Simulation summary

| compound | symmetry | case | theory | remark | result |
|---|---|---|---|---|---|
| B2 RuSc | - | - | PBEsol + Boltzmann transport with electron-phonon scattering | the same calculation in r2SCAN missed its lab check on Hall coefficients for a constant mean free path | low-field Hall coefficient R_0 at T = 295 K 0.860 ×10⁻¹⁰ m³/C; phonon-limited Hall mobility μ_H at 295 K 11 cm2/V·s |
| the gas-phase ligand exchange TaF5 + SiH2Cl2 → TaClF4 + SiH2ClF | - | - | r²SCAN-D4//ωB97X-D3(BJ) | not checked against measurements | ΔH_r(T = 298 K) -13.8 kJ/mol |
| CdPt₅As | #123 | r2SCAN lattice parameters and atomic positions | r²SCAN + spin-orbit coupling + Boltzmann transport with a constant relaxation time | the same calculation in r2SCAN missed its lab check on Hall coefficients for a constant mean free path | ordinary R_H at 295 K (H ∥ a, low-field limit, negative if electron-like) 5.01 ×10⁻¹⁰ m³/C; low-field ordinary Hall coefficient R_H at 295 K for B ∥ c 1.10 ×10⁻¹⁰ m³/C; low-field ordinary Hall constant at 295 K, averaged over field directions (positive if hole-like) 3.71 ×10⁻¹⁰ m³/C |
| low quartz (silicon dioxide) | - | complex of C replacing O and Ge replacing Si (CO–GeSi), charge -1, spin 1/2, about C1 symmetry, nucleus: Ge with 3 O at 1.78 Å and 1 C at 1.82 Å, part of the defect, 1.82 Å from the atom with the most spin | r²SCAN on HSE06 geometries | - | germanium-73 quadrupole coupling constant (QCC) 72.9 MHz; Voronoi atomic spin population ρ 0.031 electrons |
| polar orthorhombic (Pca21) ZrO2 with Gd on 6.25% of the cation sites and compensating vacancies on 1.56% of the O sites | - | (001) film at 0% biaxial strain, one quasi-random Zr30Gd2O63 cell, single domain, axis 1 the long one and 3 along the polarization as counted from fluorite | DFT (LDA) | not checked against measurements | elastic stiffness constant C44 72 GPa; elastic stiffness constant C55 78 GPa; elastic stiffness constant C66 112 GPa |
| isolated slab with 8 metal-atom layers built from bulk ferroelectric Pca21 HfO₂ in the (010) orientation | - | polar c axis, 2 O replaced with F (2 F per O) on each face of a 26 Å² surface cell | r²SCAN+rVV10 | not checked against measurements | cation-plane spacing d(1–2), numbered from the outermost plane, mean of top and bottom 2.541 angstrom; cation-plane spacing d(2–3), numbered from the outermost plane, mean of top and bottom 2.652 angstrom; cation-plane spacing d(3–4), numbered from the outermost plane, mean of top and bottom 2.353 angstrom; cation-plane spacing d(4–5), numbered from the outermost plane, mean of top and bottom 2.682 angstrom |
| amorphous InGaZnO4 of low density (5.24 g/cm³) | - | Zn atom (bonded to 4 O; 3.47 Å from the defect) at an O vacancy (charge 0; the missing O was bonded to 1 Ga and 2 Zn; nearest metals Zn at 1.4 Å, Zn at 1.6 Å, Ga at 1.6 Å, Zn at 3.5 Å and Ga at 3.6 Å) | DFT (r2SCAN) | not checked against measurements; a learned potential made the glass; with the core hole its sign may differ | initial-state Zn 1s core-level binding energy shift relative to the Zn average in the defect-free film -0.20 eV; initial-state zinc 1s core-electron binding energy minus that of the same atom without the defect 0.10 eV |
| a-Hf₀.₅Zr₀.₅O₂/a-SiO₂ stack | - | O atom (bonded to 2 Hf at 2.05 Å and 1 Zr at 2.15 Å; 1.4 Å into the amorphous Hf0.5Zr0.5O2 from the interface) in a stack | r²SCAN ΔSCF on HSE06 geometries | atoms' shifts narrowly missed their lab check; one small model of the interface | O 1s chemical shift from the average binding energy in the bulk-like region of the amorphous Hf₀.₅Zr₀.₅O₂ 0.32 eV |
| titanium trialuminide | #139 | vacancy-mediated Co diffusion, occupying the Al lattice site, associated with a missing Al atom | optB86b-vdW on r²SCAN geometries | not checked against measurements; activation energies built on it missed their lab check | activation energy for migration within the (001) plane 1.17 eV; upper bound on the barrier to 3D long-range migration, E_m 1.69 eV; highest saddle-point energy for solute jumps, relative to the most stable solute–vacancy pair 1.18 eV |
| hydrogen-occupied oxygen vacancy (one H) in a-In-Ga-Zn-O, metal atomic ratio In:Ga:Zn = 1:4:1 | - | mean over 3 sites with 1 In + 1 Ga + 1 Zn around the site, Fermi level at the conduction band minimum, against ½O2 and ½H2 | hybrid DFT (HSE06) | a learned potential made the glass; not checked against measurements | charged-state formation energy (q = +1) 3.49 eV |
| clean Cu(111) | - | (cyclopentadienyl)tris(dimethylamido)hafnium adsorbed on a full inhibitor layer of ethanethiol (bound by EtSH → C2H5S* + ½ H2; 6.1 per nm²), less one molecule per cell,, surface cell area 1.48 nm² | r²SCAN+rVV10 | not checked against measurements | molecular adsorption energy (negative if bound) -0.78 eV |
| *CH₃N(C)CH₂CH₂NCH₂ → *CH₃N(C)CH₂CH₂NCH + *H on the Al/Ni-terminated NiAl(110) facet | - | - | optB88-vdW//rev-vdW-DF2 | not checked against measurements | ΔE of reaction with adsorbates at infinite separation 0.04 eV |